Simulation summary

We ran DFT-r2SCAN on the (100) surface of Y6In2C (space group Fm-3m) (ending in Y2In2 over Y4C) and found that its electron work function is 3.1 eV.